{"compound": "ScHfTi2Sb2", "space_group": "I4mm", "method": "DFT-r2SCAN", "net magnetization [Bohr magnetons per atom]": 0.00}
{"compound": "TlAg2VCl6", "space_group": "P1", "method": "r2SCAN+U+rVV10", "net magnetization [Bohr magnetons per atom]": 0.20}